First-principles data

We ran r²SCAN on a Ga atom (bonded to 4 O; 3.49 Å from the defect) at an O vacancy (charge 0; the missing O was bonded to 2 In, 1 Ga and 1 Zn; nearest metals Zn at 1.8 Å, In at 1.9 Å, In at 2.7 Å, Ga at 3.3 Å and Ga at 3.5 Å) in a-InGaZnO4 model prepared by cooling at 270 K/ps (remark: not checked against measurements; a learned potential made the glass; includes a lasting rearrangement of the glass; with the core hole its sign may differ) and found that its initial-state Ga 1s binding-energy shift (relative to its element's mean in the defect-free film) is -0.12 eV and its initial-state Ga 1s binding-energy shift (relative to the same atom without the defect) is -0.21 eV.